Computed values

With PBEsol, we obtain for SrCaSbI (Pmmm) a softest optical mode frequency at q = 0 (negative if unstable) of 40.99 cm⁻¹.
Calculations on Sc2GaN3 (P-3m1) (-1.5% biaxial strain in the (0001) plane) with PBE yield a softest optical mode frequency at q = 0 (negative if unstable) of 114.4 cm⁻¹.
With Stillinger-Weber (force field), we obtain for Zn2Hg2SeTe3 (Cm) a softest optical mode frequency at q = 0 (negative if unstable) of 38.80 cm⁻¹.
Calculations on K₂TaNbO₆ (P4/mmm) (+1% (110) biaxial strain) with PBEsol yield a softest optical mode frequency at q = 0 (negative if unstable) of -178.1 cm⁻¹.
Calculations on ordered Ge₀.₅Si₀.₅C (P4̄m2) with PBE yield a softest optical mode frequency at q = 0 (negative if unstable) of 281.8 cm⁻¹ and a direction-averaged optical dielectric constant of 7.575.
Calculations on C15 LaNi₂ (Fd3̄m) (+1% (111) biaxial strain) with MACE-MPA-0 (machine-learned potential) yield a softest optical mode frequency at q = 0 (negative if unstable) of 88.25 cm⁻¹.
With EAM (force field), we obtain for Mo₃Co (P4/mmm) a softest optical mode frequency at q = 0 (negative if unstable) of 136.6 cm⁻¹.
Calculations on Sc2AlN3 (P-3m1) with r2SCAN yield a softest optical mode frequency at q = 0 (negative if unstable) of 186.3 cm⁻¹.
Calculations on Ba3ZrSn2O9 (P4/mmm) (+2.4% biaxial strain in the (001) plane, other dimensions held) with PBE yield a softest optical mode frequency at q = 0 (negative if unstable) of 59.43 cm⁻¹.
With PBEsol, we obtain for NbMo (Cmmm) (at 8 GPa) a softest optical mode frequency at q = 0 (negative if unstable) of 201.2 cm⁻¹.
Calculations on K2CuAs (Cmcm) (-2.25% biaxial strain in the (001) plane, other dimensions held) with PET-OMAD-S (machine-learned potential) yield a softest optical mode frequency at q = 0 (negative if unstable) of 53.78 cm⁻¹.
Calculations on In2PSb (P3m1) (+1% uniaxial strain along [0001]) with LDA yield a softest optical mode frequency at q = 0 (negative if unstable) of 36.34 cm⁻¹.